DFT results

crystal; space group; case; method; volume [Å³ per atom]
GaZnPdBa; Cm; -; HSE06; 25.1
CuNiSr2Sb2; P-6m2; +1.2% biaxial strain in the (0001) plane; LDA; 24.3